Task: estimate the r²SCAN result for orthorhombic ordered Sn0.5Ge0.5O2 (Cmmm) (1:1 superlattice).
Answer: mean atomic volume 10.7 Å³ per atom

Task: estimate the SevenNet-l3i5+D3(BJ) (machine-learned potential) result for a 2D slab of lutetium oxide bromide.
Answer: heat of formation -3.10 eV/atom

Task: estimate the optB88-vdW result for trigonal ordered RbIn0.5Ga0.5AsH (P3m1) (2:2 superlattice) (remark: doubtful: it includes the strain energy of another functional's geometry).
Answer: heat of formation -0.46 eV/atom

Q: What does LDA give for tetragonal Ba2HFI2 (P-4m2) (1:1 superlattice) (remark: doubtful)?
A: The m_e* is 0.46 m_e.